orthorhombic cesium copper selenide (CsCuSe) [Cmcm, #63] by r²SCAN+rVV10 => net magnetization 0.00 μ_B/atom
orthorhombic potassium gold oxide (KAuO2) [Cmcm, #63] by r2SCAN => mass density 5.84 g/cm^3, formation energy ΔEcp relative to the most competing phases 6 meV atom⁻¹, atomization energy per atom 3.39 eV atom⁻¹ [lab value: KAuO2 (Pmmm): density = 7.06 g/cm³ (X-ray powder diffraction)]
AlB2-type ThSi2 by linear response in r²SCAN => r2SCAN electron-phonon coupling strength 0.43
trigonal Ce2N2Se [P-3m1, #164] by r2SCAN => mean atomic volume 18.7 Å³/atom